Calculated properties

According to r2SCAN+D3(BJ)-ATM, indium at the germanium position (In_Ge) in monoclinic YZnGeN₃ in Cc (1 of 6 replaced) has a cell spin magnetic moment of 1 μB and a largest local spin magnetic moment μ_spin of 0.353 μB.

At the HISS+SOC level, the hexagonal Na₃Ba₃As₂Bi (10-10) surface in P-62m (thickness t = 14.2 Å) shows a calculated band gap of 0.63 eV.

At the LDA level, monoclinic Mg₃GeSi₄N₈ in C2 shows a calculated largest spacing between adjacent energy levels near the Fermi level of 1.047 eV and a calculated energy of the lowest unoccupied state relative to the highest occupied state of 0.000 eV.

According to r2SCAN+D4, S substituting for Cl in CsICl6 in R-3m (1 in 24) has a cell spin magnetic moment of 1 μB and a largest local spin magnetic moment μ_spin of 0.717 μB.

According to PBEsol, the monoclinic TiVO₃ (010) surface in P2₁/m (thickness t = 10.1 Å) (remark: doubtful: the cell isn't fully relaxed) has a workfunction of 3.45 eV.

According to r2SCAN+SOC, lanthanum at the yttrium position (La_Y) in hexagonal Y₃Sc₂Sb₃ in P6₃/mcm (16.7% La-doped) has a density of states within about 0.4 eV of the Fermi energy of 0.802 states/eV per atom.

At the PBEsol level, the (110) surface of Nb2Au3 in I4/mmm (8.1 Å film) shows a workfunction of 4.56 eV.

At the SevenNet-0 (machine-learned potential) level, hexagonal Mo₄Ni₃ in P6/mmm shows an arithmetic mean of the Voigt and Reuss shear moduli of 77.86 GPa, a VRH Young's modulus of 212.2 GPa, an elastic modulus C11 of 350.6 GPa, an elastic modulus C12 of 199.6 GPa, an elastic modulus C13 of 179.3 GPa and an elastic modulus C33 of 533.3 GPa.

According to LAK, HfZr2PtAu2Al3 in Amm2 (remark: doubtful: it includes the strain energy of another functional's geometry) has an E_form of -0.83 eV per atom.

At the r²SCAN level, the orthorhombic CoNi₃Si₄ (110) surface in Pmc2₁ (thickness t = 8.5 Å) shows a density of states within about 0.2 eV of the Fermi energy of 0.399 states/eV per atom.

According to r2SCAN+SOC, tetragonal SrLa₂Ag in P4mm has a density of states within about 0.4 eV of the Fermi energy of 1.156 states/eV per atom.

At the r2SCAN+D3(BJ)+SOC level, neutral interstitial sulfur (Sᵢ) in trigonal ordered SnS₁.₂₅Te₀.₇₅ in P3m1 (supercell of 36 atoms) shows a density of states within about 0.4 eV of the Fermi energy of 0.213 states/eV per atom.

According to BEEF-vdW, the orthorhombic Sc₅BiSe₄ (001) surface in Immm (thickness t = 9.7 Å) has a workfunction of 3.42 eV.

At the HSE06 level, the orthorhombic Ti₃PdAl₂ (100) surface in Cmmm (thickness t = 3.8 Å) shows a calculated band gap of 0.00 eV.

In experiments on HgS (phase not stated), the ionisation energy is 5.9 eV (photoelectric threshold). At the r²SCAN level, the (100) surface of HgS in P42/mnm (14.3 Å film) shows an E_vac − E_VBM of 5.73 eV.

According to r²SCAN, a (110) thin film of Pb₃SnSe₄ (slab thickness ca. 12 Å, Miller indices {100} in the underlying cubic lattice, Ge substitution at the outermost Sn positions) has an EA of 3.29 eV.